Q: What does r2SCAN molecular dynamics give for the recoil ejection of O from the surface of bare α-quartz SiO2(0001), closed by siloxane bridges (topmost O, bonded to 2 Si atoms of the slab, initial velocity along the outward normal, 1.44 nm² supercell, T = 0 K) (remark: not checked against measurements)?
A: The critical recoil energy is 10.2 eV and the Eth(recoil)/E_removal(frozen atoms) is 1.13.

Task: estimate the r2SCAN+rVV10 result for an isolated S atom on a suspended pristine bilayer of hexagonal SiO2 (remark: r2SCAN+rVV10 missed the one such barrier measured; the atom probably desorbs more easily than it passes).
Answer: permeation barrier across the sheet relative to the landing site 0.58 eV and barrier to pass through the sheet from its deepest site 0.74 eV

Task: estimate the HISS result for an O vacancy near the interface between monoclinic HfO2(001) and amorphous SiO2, HfO2 on top (0.2 Å into the monoclinic HfO2 from interface 1, total charge 0, reaction: the O vacancy + H2 → 2 H on its cations) (remark: one path at one site in one model; not checked against measurements).
Answer: energy of the initial state with respect to the neutral site plus free H2 0.01 eV, apparent activation energy relative to the separated neutral site and gas-phase H2 0.85 eV and FS energy referenced to the separated reactants, neutral site and gas-phase H2 -1.09 eV

Q: What does r2SCAN ΔSCF on r2SCAN+rVV10 geometries give for an N atom (in C8H25HfN4; bonded to H, 2 C and Hf; donating 2 H bonds to O) of reacted Hf(NMe2)4 (turned into C8H25HfN4 (with H from the slab, on O)) on OH-terminated 4H-SiC(0001) (one OH per surface Si atom) (surface coverage 1.02 nm⁻²) (remark: its lab check passed, but had no case like this; an idealized termination; other products may be lower)?
A: The N 1s core-electron binding energy (CEBE) from the adsorbate-free substrate's vacuum level on a scale anchored to one measured line is 404.96 eV.